Simulation summary

clean Mo(110), one impact of a neutral 75 eV Ar atom, incident along the normal, on a line that passes 0.87 Å from Mo at the top and 0.84 Å from Mo 2.1 Å below the top, slab at 0 K, depths below the host's highest atom, negative above it
functional: r2SCAN molecular dynamics
remark: one trajectory, not a mean
instantaneous slab kinetic energy (t = 362.1 fs): 10.40 eV